A neutral hafnium vacancy defect in Sr4HfO6 (R-3c, no. 167) (44 atoms/cell) was studied in r²SCAN, where its net spin magnetic moment per cell equals 4 μB and its largest on-site spin moment equals 0.545 μB.

Within r²SCAN, Zr2Ti2Zn2GaSi (C222) is found to have a mean atomic volume of 17 Å³ per atom.

A neutral tungsten-on-cobalt antisite defect in WMoRu5Co (Amm2, no. 38) (32-atom supercell, referenced to the pure elements) was studied in PET-OMat-S (machine-learned potential), where its formation enthalpy equals 0.7 eV.

A two-dimensional structure of TiMn2S6 (C2/m, no. 12) (2-layer-thick film) was studied in r2SCAN+rVV10, where its calculated band gap equals 0.2 eV.